r²SCAN run on Sc2ZrP2 in P4/mbm, No. 127 finished: elastic modulus c11 = 219 GPa, elastic modulus c12 = 55.1 GPa, elastic modulus c13 = 60.7 GPa, elastic modulus c33 = 183 GPa, elastic modulus c44 = 70.4 GPa, elastic modulus c66 = 87.7 GPa
HSE06 run on Li5SbO5 in C2/m, No. 12 finished: theoretical minimum direct energy gap = 5.31 eV, theoretical SOC-corrected band gap = 4.96 eV, theoretical direct gap Eg,dir with spin-orbit coupling included = 5.32 eV
r²SCAN run on BaSrMgZn in P4mm, No. 99 finished: partial DOS of Ba 5d states at EF per eV and Ba atom = 0.85, partial DOS of Sr 4d states at EF per eV and Sr atom = 0.88, partial DOS of Zn 3d states at EF per eV and Zn atom = 0.005
r²SCAN run on Ag2Ga3Al6 in R-3m finished: shortest Ag–Al distance = 2.78 Å, shortest Ga–Al distance = 2.80 Å